Simulation summary

rhombohedral Ba2N [R-3m, #166] by revPBE => near-Fermi-level density of states (DOS, window half-width ≈ 0.2 eV) 0.592 states/eV per atom, average electron speed at the Fermi level 2.850 10⁵ m/s